DFT results

1. Ge5C [P3m1]: DFT-PBEsol Drude plasma energy (mean over directions) 1.587 eV, Drude plasma energy (in the basal plane) 1.873 eV, Drude plasma energy (along c) 0.737 eV, resistivity times mean free path, ρλ (mean over directions) 107.2 10⁻¹⁶ Ω m², resistivity times mean free path, ρλ (in the basal plane) 80.15 10⁻¹⁶ Ω m², resistivity times mean free path, ρλ (along c) 330.8 10⁻¹⁶ Ω m²
2. B2 ScCd [Pm-3m]: DFT-PBEsol Drude plasma energy (mean over directions) 4.158 eV, resistivity times mean free path, ρλ (mean over directions) 11.36 10⁻¹⁶ Ω m²